DFT results

We ran DFT (PBEsol) on cesium palladium bismuth antimonide (Cs2PdBiSb) (C2/m, #12) (superlattice period 2 + 2) and found that its effective mass of electrons is 0.23 m_e.
We ran HSE06 hybrid DFT on the Sr-La-Co compound SrLaCo (Cmcm, #63) and found that its E_form is 0.25 eV atom⁻¹.
When yttrium zinc cadmium nitride (Y6ZnCdN2) (P4/mmm, #123) (superlattice period 1 + 1) is calculated with HSE06 hybrid DFT, the density of states N(E) averaged over approximately EF ± 0.4 eV is 0.665 states/eV per atom.
We ran DFT (PBEsol) on Mn2Co4SiGe (P4/mmm) (1 + 1 superlattice) and found that its E_form is -0.38 eV atom⁻¹.